{"formula": "rhombohedral CaMg3Te4", "sg": "R-3m", "xc": "r2SCAN+rVV10", "remark": "the crystal is unstable", "energy required to release Te as the elemental solid [eV per Te atom]": 1.96}